Ti3V2CrN6 [#12] was studied in r²SCAN+rVV10, where its heat of formation equals -1.58 eV/atom.

Within PET-MAD-S 1.6+D3(BJ) (machine-learned potential), ordered Sc0.5In0.5N [#160] (-1% equibiaxial strain in (0001)) (remark: without LO-TO splitting) is found to have an ω_max(Γ) of 593 cm⁻¹.

SnH4 [I-43m] was studied in HSE06+D3, where its computed direct band gap equals 7.102 eV.

Within PBEsol, In2Ga2P3As [#35] is found to have a heat of formation of -0.27 eV/atom.